Calculated properties

DFT (PBEsol) gives a neutral In vacancy (site 4 of 6) in In6AlP3As4 (Cm) (42-atom cell, from the pure elements) a formation energy E_f of 1.73 eV. SevenNet-0 (machine-learned potential) gives the point defect Va_Sb[0] (site 1 of 2) in hexagonal Mn4 Sb3 Sn1 (P-6m2, no. 187) (32-atom supercell, elemental reference states) a formation energy E_f of 2.58 eV. DFT (r2SCAN) predicts that the point defect Ru_Au[0] in tetragonal Au1 Ru1 Zn2 (P4/mmm, no. 123) (32-atom supercell, elemental reference states) has a formation energy E_f of 1.96 eV. PET-OMat-S (machine-learned potential) gives the point defect Ir_Pt[0] in monoclinic Ir1 La8 Pt2 Ru1 (P2/m, no. 10) (24-atom supercell, elemental reference states) a formation energy E_f of 0.44 eV. DFT (PBEsol) gives a neutral P interstitial in InGa5P6 (R3) (24-atom cell, from the pure elements) a formation energy E_f of 2.70 eV. PET-OMat-S (machine-learned potential) gives the point defect Va_Nb[0] in tetragonal Cu1 Mo4 Nb1 Pt2 (P-4m2, no. 115) (32-atom supercell, elemental reference states) a formation energy E_f of 2.71 eV. DFT (LDA) predicts that the point defect Va_Pb[0] (next to 3 S and 3 Te) in triclinic Pb3 S2 Te1 (P-1, no. 2) (24-atom supercell, elemental reference states) (remark: doubtful: it includes the strain energy of another functional's geometry) has a formation energy E_f of 2.14 eV. r2SCAN+D3(BJ)-ATM gives the point defect Pd_Al[0] (13-fold site) in monoclinic Al6 Pd5 (C2/m, no. 12) (33-atom supercell, Al-rich conditions) a formation energy E_f of 2.56 eV. DFT (PBEsol) predicts that the point defect Va_Pt[0] in trigonal Al3 Cu1 Ni1 Pt1 (P3m1, no. 156) (36-atom supercell, elemental reference states) has a formation energy E_f of 2.29 eV. hybrid DFT (HSE06) predicts that a neutral Au vacancy (next to 6 Au, 4 Ni and 4 Zn) in NiAu4Zn3 (P4/mmm) (32-atom cell, from the pure elements) (remark: doubtful: it includes the strain energy of another functional's geometry) has a formation energy E_f of 1.04 eV. hybrid DFT (HSE06) predicts that the point defect La_i[0] in cubic C1 La3 Tl1 (Pm-3m, no. 221) (35-atom supercell, elemental reference states) (remark: doubtful: it includes the strain energy of another functional's geometry) has a formation energy E_f of 2.06 eV. DFT (r2SCAN) predicts that the point defect Cr_i[0] in rhombohedral Cr3 S8 Ta1 (R-3m, no. 166) (24-atom supercell, elemental reference states) has a formation energy E_f of -2.97 eV. rSCAN predicts that the point defect Mg_P[0] (site 1 of 3) in monoclinic Mg5 P8 (C2/m, no. 12) (26-atom supercell, P-rich conditions) (remark: doubtful: it includes the strain energy of another functional's geometry) has a formation energy E_f of 4.51 eV. hybrid DFT (HSE06) predicts that the point defect Y_La[0] in cubic Al2 La1 Y1 (Fm-3m, no. 225) (32-atom supercell, elemental reference states) (remark: doubtful: it includes the strain energy of another functional's geometry) has a formation energy E_f of 0.06 eV. DFT (PBEsol) gives the point defect Kr_i[0] in trigonal Cl6 K1 Ni1 Rh1 (P312, no. 149) (27-atom supercell, elemental reference states) a formation energy E_f of 1.07 eV. TM gives the point defect Ir_Y[0] in cubic Ir1 Y1 Zn4 (F-43m, no. 216) (24-atom supercell, elemental reference states) (remark: doubtful: it includes the strain energy of another functional's geometry) a formation energy E_f of 3.69 eV. DFT (r2SCAN) predicts that a neutral Al vacancy (site 1 of 2) in MnFeAl2 (I-4m2) (36-atom cell, from the pure elements) has a formation energy E_f of 1.99 eV. DFT (r2SCAN) gives the point defect N_i[0] in orthorhombic N1 O2 Zr6 (Pnnm, no. 58) (36-atom supercell, elemental reference states) a formation energy E_f of -3.21 eV. vdW-DF2 predicts that the point defect Se_S[0] (next to 6 Cd) in trigonal Cd2 S2 Se1 Sn1 (P3m1, no. 156) (24-atom supercell, elemental reference states) (remark: doubtful: it includes the strain energy of another functional's geometry) has a formation energy E_f of 0.57 eV. DFT (r2SCAN) predicts that the point defect Va_C[0] in tetragonal C1 N2 Ti2 V1 (I4/mmm, no. 139) (30-atom supercell, elemental reference states) has a formation energy E_f of 0.34 eV. PET-OMat-S (machine-learned potential) predicts that a neutral P vacancy (site 6 of 6) in Ga7P6Sb (R3m) (42-atom cell, from the pure elements) has a formation energy E_f of 2.94 eV. optPBE-vdW gives the point defect Cu_Al[0] in triclinic Al1 Cu2 In1 S1 Se3 (P1, no. 1) (40-atom supercell, elemental reference states) (remark: doubtful: it includes the strain energy of another functional's geometry) a formation energy E_f of 2.12 eV. SevenNet-0 (machine-learned potential) gives the point defect Tl_Bi[0] (site 2 of 3) in orthorhombic Bi3 Cs4 Tl1 (Pmm2, no. 25) (32-atom supercell, elemental reference states) a formation energy E_f of 0.58 eV. DFT (r2SCAN) gives the point defect Va_Pt[0] in trigonal In1 Pd1 Pt1 Y1 (P-3m1, no. 164) (32-atom supercell, elemental reference states) a formation energy E_f of 1.93 eV.